Nb2W2Se7Te (space group P3m1, #156); DFT (LDA) (remark: doubtful: it includes the strain energy of another functional's geometry); ΔE_f -0.67 eV/atom
boron antimonide, isolated sheet; DFT-PBEsol (remark: without LO-TO splitting); highest optical phonon frequency at Γ 784 cm⁻¹
Na3Cl2Br (space group P-6m2, #187), (0001) plane strained biaxially by +3%; PW91; calculated direct band gap 4.005 eV
rhombohedral double perovskite Ba2BiTaO6, (0001) plane strained biaxially by +1.6%; DFT (r2SCAN); volume 16.0 Å³/atom
Nb2SeC (space group Imm2), on the lattice of Nb2SC; DFT (r2SCAN); calculated band-gap energy 0.00 eV
NbSeTe (space group P-6m2, #187), shear strain of +1.5% between the [11-20] and [0001] directions; PBE+D3(BJ); average distance from each atom to its closest neighbor 2.692 angstrom; minimum first-shell distance around Nb 2.606 angstrom; maximum first-shell bond length around niobium 2.782 angstrom
NaAu2 (space group Fd-3m, #227), (001) plane strained biaxially by -1.5%; DFT-PBEsol; density of states at the Fermi level 0.240 states/eV per atom; mean in-plane stress (negative in compression) -1.655 GPa
HfTi3O8 (space group Cmmm, #65), (100) plane strained biaxially by +1.5%; GFN1-xTB (tight binding); hole effective mass (harmonic mean over directions) 0.811 m_0; ΔE vs. the undeformed cell 4.161 meV per atom; mean in-plane stress (negative in compression) 4.420 GPa